Computed values

Compound; Symmetry; System; Theory; Remark; Result
InGaSeTe; P3m1; -; GGA-PBEsol; -; "density of states within about 0.2 eV of the Fermi level 0.311 states/eV per atom; mean Fermi velocity 6.392 10⁵ m/s"
LiAuCuAl; F-43m; -; GGA-PBE; -; "density of states within about 0.2 eV of the Fermi level 0.259 states/eV per atom; mean Fermi velocity 11.83 10⁵ m/s"
Ti; Im-3m; -; GGA-PBEsol; -; "density of states within about 0.2 eV of the Fermi level 2.154 states/eV per atom; mean Fermi velocity 3.089 10⁵ m/s"
AlNbC2; P-6m2; -; GGA-PBEsol; -; "density of states within about 0.2 eV of the Fermi level 0.308 states/eV per atom; mean Fermi velocity 4.057 10⁵ m/s; Drude plasma energy (mean over directions) 3.446 eV; Drude plasma energy (in the basal plane) 2.955 eV; Drude plasma energy (along c) 4.261 eV; resistivity times mean free path, ρλ (mean over directions) 18.11 10⁻¹⁶ Ω m²"
orthorhombic NiCoFe; Amm2; -3% (001) biaxial strain; GGA-PBEsol; -; "density of states within about 0.2 eV of the Fermi level 1.019 states/eV per atom; spin polarisation near the Fermi level -35.62 %; largest spin moment on one atom 2.289 μB; mean in-plane stress, positive in tension -10.98 GPa"
HfNb2CN2; P3m1; +2% biaxial strain in the (11-20) plane; GGA-PBEsol; -; "density of states within about 0.2 eV of the Fermi level 0.426 states/eV per atom; energy relative to the unstrained cell 14.66 meV/atom; mean in-plane stress, positive in tension 10.40 GPa"
tetragonal AlSnCoRu; P4mm; +1% (001) biaxial strain; r²SCAN; -; "density of states within about 0.2 eV of the Fermi level 0.280 states/eV per atom; spin polarisation near the Fermi level 14.93 %; largest spin moment on one atom 0.871 μB"
orthorhombic Ru6MoCr; Pmm2; -; GGA-PBEsol; -; density of states within about 0.2 eV of the Fermi level 1.011 states/eV per atom
rhombohedral Nb2TiZrN4; R3m; +1% (0001) biaxial strain; MS2; -; density of states within about 0.2 eV of the Fermi level 0.395 states/eV per atom
LiCaAlP2; Pmmm; -1.5% biaxial strain in the (001) plane; PBEsol+D3; -; density of states within about 0.2 eV of the Fermi level 0.497 states/eV per atom
trigonal Mn2PI; P3m1; -; DFT-LDA; -; "density of states within about 0.2 eV of the Fermi level 0.514 states/eV per atom; mean Fermi velocity 1.886 10⁵ m/s; largest spin moment on one atom 3.290 μB"
orthorhombic ordered Hf0.25Zr0.75Si; Pmm2; -; r²SCAN; -; density of states within about 0.2 eV of the Fermi level 0.370 states/eV per atom
hexagonal SnSSe; P-6m2; keeping the TiSSe lattice; GGA-PBE; -; density of states within about 0.2 eV of the Fermi level 0.432 states/eV per atom
hexagonal Co3Ge2; P-6m2; -; DFT-LDA; -; "density of states within about 0.2 eV of the Fermi level 1.058 states/eV per atom; spin polarisation near the Fermi level -28.04 %; largest spin moment on one atom 0.452 μB"
cubic GaCr3O; Pm-3m; P = 5 GPa; vdW-DF-cx; -; density of states within about 0.2 eV of the Fermi level 0.905 states/eV per atom
rhombohedral ordered InAs0.2Sb0.8; R3m; -; PW91; doubtful; density of states within about 0.2 eV of the Fermi level 0.038 states/eV per atom